Computed values

Crystal  System  Functional  Remark  ¹¹⁵In NMR quadrupolar coupling parameter C_Q [MHz]
amorphous indium zinc oxide with an atomic In:Zn ratio of 2:1  In atom (bonded to 5 O; 2.91 Å from the defect) at interstitial H (charge +1; as a hydroxyl; nearest metals In at 2.7 Å, In at 2.8 Å, Zn at 2.8 Å, In at 2.9 Å and In at 3.1 Å)  LAK on r2SCAN geometries  such values missed their lab check, which had only other elements; a learned potential made the glass  192